Calculated properties

According to EAM (force field), FeCo2Ni4 in R-3m (remark: without LO-TO splitting) has a highest Γ-point phonon frequency of 310 cm⁻¹.